DFT results

| compound | space group | system | method | remark | result |
|---|---|---|---|---|---|
| MgHfRuCu | #216 | - | r2SCAN meta-GGA | - | DOS near EF (about ±0.2 eV) 0.601 states/eV per atom; mean carrier speed at the Fermi energy 4.850 10⁵ m/s; direction-averaged ωp 5.343 eV; bulk resistivity × MFP, directional mean 9.694 10⁻¹⁶ Ω m² |
| Sc3Sb2Se | #71 | - | vdW-DF-cx | - | DOS near EF (about ±0.2 eV) 0.393 states/eV per atom |
| TiWNiAl | F-43m | - | DFT (PBEsol) | - | DOS near EF (about ±0.2 eV) 1.233 states/eV per atom; mean carrier speed at the Fermi energy 2.248 10⁵ m/s; modulus of rigidity (Hill average) 49.61 GPa; Hill-averaged Young's modulus 136.3 GPa; elastic constant C11 225.5 GPa; elastic constant C12 157.0 GPa |
| La2Pt | I4/mcm | - | HSE06 hybrid DFT | - | DOS near EF (about ±0.2 eV) 0.914 states/eV per atom; modulus of rigidity (Hill average) 13.99 GPa; Hill-averaged Young's modulus 38.76 GPa; elastic constant C11 93.11 GPa; elastic constant C12 54.43 GPa; elastic constant C13 38.21 GPa |
| V2Ti2CN | #6 | - | r2SCAN+D3(BJ) | - | DOS near EF (about ±0.2 eV) 0.519 states/eV per atom |
| Hg2PdCu3 | #164 | - | mTASK | - | DOS near EF (about ±0.2 eV) 0.291 states/eV per atom |
| TaCo | #63 | - | BEEF-vdW | - | DOS near EF (about ±0.2 eV) 0.572 states/eV per atom; mean carrier speed at the Fermi energy 2.570 10⁵ m/s |
| HfTiIn | #129 | - | DFT-LDA | - | DOS near EF (about ±0.2 eV) 0.980 states/eV per atom |
| TiCuAl2 | #123 | - | r2SCAN meta-GGA | - | DOS near EF (about ±0.2 eV) 0.438 states/eV per atom; mean carrier speed at the Fermi energy 4.874 10⁵ m/s |
| AgYAl | #194 | in the MgYAl lattice | HSEsol+SOC | - | DOS near EF (about ±0.2 eV) 0.578 states/eV per atom |
| CdI2-type vanadium ditelluride | - | - | rVV10 | - | DOS near EF (about ±0.2 eV) 0.879 states/eV per atom; mean carrier speed at the Fermi energy 1.853 10⁵ m/s; spin polarization around the Fermi energy 74.21 %; largest atomic spin magnetic moment 1.356 Bohr magnetons |
| CsRbAuF6 | #8 | ε_biax = +3% in the (010) plane | vdW-DF-cx | doubtful: the average over energy may be far from the value at the Fermi level itself, and can even change the other way | DOS near EF (about ±0.2 eV) 0.603 states/eV per atom |
| Mg4LiAg2 | #166 | in the Mg4PdAg2 lattice | r2SCAN meta-GGA | - | DOS near EF (about ±0.2 eV) 0.336 states/eV per atom |
| LaCuZn2Al | #44 | - | r2SCAN meta-GGA | - | DOS near EF (about ±0.2 eV) 0.642 states/eV per atom; direction-averaged ωp 4.777 eV; bulk resistivity × MFP, directional mean 12.29 10⁻¹⁶ Ω m² |
| TiFeNiAl | #216 | (001) biaxial strain, ε∥ = +4.5%, ε⊥ = 0 | DFT-LDA | - | DOS near EF (about ±0.2 eV) 0.814 states/eV per atom; mean carrier speed at the Fermi energy 2.716 10⁵ m/s; largest atomic spin magnetic moment 0.001 Bohr magnetons; spin polarization around the Fermi energy 19.43 % |
| tetragonal germanium phosphide | - | - | HSE06 hybrid DFT | - | DOS near EF (about ±0.2 eV) 0.174 states/eV per atom; mean carrier speed at the Fermi energy 17.30 10⁵ m/s |
| LaCu2P2 | #164 | - | SCAN+rVV10 | - | DOS near EF (about ±0.2 eV) 0.558 states/eV per atom |
| TaFe3Ni2 | #42 | - | DFT (PBEsol) | - | DOS near EF (about ±0.2 eV) 0.816 states/eV per atom; spin polarization around the Fermi energy -48.95 %; modulus of rigidity (Hill average) 64.20 GPa; Hill-averaged Young's modulus 174.5 GPa; largest atomic spin magnetic moment 2.493 Bohr magnetons; isotropic Poisson ratio (VRH) 0.359 |
| ScTi3N4 | Pm-3m | - | r2SCAN meta-GGA | - | DOS near EF (about ±0.2 eV) 0.401 states/eV per atom |
| TaV2N | #12 | - | DFT-LDA | - | DOS near EF (about ±0.2 eV) 0.626 states/eV per atom; mean carrier speed at the Fermi energy 3.039 10⁵ m/s |
| WTiRu2C4 | #25 | - | HSE06 hybrid DFT | - | DOS near EF (about ±0.2 eV) 0.193 states/eV per atom |
| TiRuAu2 | #123 | - | DFT (PBEsol) | - | DOS near EF (about ±0.2 eV) 0.418 states/eV per atom; mean carrier speed at the Fermi energy 2.295 10⁵ m/s; direction-averaged ωp 2.329 eV; intraband plasma frequency ωp (E ∥ ab) 2.051 eV; ωp ∥ c 2.802 eV; bulk resistivity × MFP, directional mean 43.05 10⁻¹⁶ Ω m² |
| MoAl2 | #10 | in the TiAl2 lattice | HSE06 hybrid DFT | - | DOS near EF (about ±0.2 eV) 0.568 states/eV per atom |
| HfTiSi2 | #38 | - | DFT (PBEsol) | - | DOS near EF (about ±0.2 eV) 0.309 states/eV per atom; mean carrier speed at the Fermi energy 3.906 10⁵ m/s; direction-averaged ωp 3.255 eV; bulk resistivity × MFP, directional mean 23.44 10⁻¹⁶ Ω m² |
| LaCuTe | #129 | in the LaAuTe lattice | PBEsol+D3(BJ) | - | DOS near EF (about ±0.2 eV) 0.189 states/eV per atom |
| VGe | Cm | at 3 GPa | HSE06 hybrid DFT | - | DOS near EF (about ±0.2 eV) 0.382 states/eV per atom |
| Co2AlGe2 | #164 | ε_biax = -1% in the (0001) plane | r2SCAN meta-GGA | - | DOS near EF (about ±0.2 eV) 0.358 states/eV per atom; strain energy per atom 2.077 meV per atom; half-trace of the in-plane stress tensor (compression negative) -2.559 GPa |
| Nb2GaC MAX phase | P63/mmc | - | HISS | - | DOS near EF (about ±0.2 eV) 0.341 states/eV per atom |
| HfTaRh6 | #123 | - | BLYP | - | DOS near EF (about ±0.2 eV) 0.758 states/eV per atom |
| CuAl2-type AgIn2 | - | ε_biax = -2% in the (001) plane | HSE06 hybrid DFT | - | DOS near EF (about ±0.2 eV) 0.350 states/eV per atom; half-trace of the in-plane stress tensor (compression negative) -1.232 GPa |
| TiVSi | P4/nmm | +2% uniaxial strain along [100], other dimensions held | HSE06 hybrid DFT | - | DOS near EF (about ±0.2 eV) 0.429 states/eV per atom; strain energy per atom 3.123 meV per atom; uniaxial stress (tension positive) 3.603 GPa |
| B11 TiCu | - | ε_biax = +3% in the (110) plane | r2SCAN+D3(BJ) | - | DOS near EF (about ±0.2 eV) 0.574 states/eV per atom; mean carrier speed at the Fermi energy 4.021 10⁵ m/s; strain energy per atom 20.39 meV per atom; half-trace of the in-plane stress tensor (compression negative) 7.541 GPa |